Simulation summary

Formula  Method  Remark  Theoretical gap including band-tail states [eV]
a-Y₀.₄O₀.₆  r²SCAN  a learned potential made the glass  4.19